First-principles data

PtNiTe2 [R3m]
functional: PBE+D3(BJ)
volume: 20.6 Å³/atom

rhombohedral Al2PAs [R3m, No. 160]
functional: MACE-MPA-0 (machine-learned potential)
volume: 21.9 Å³/atom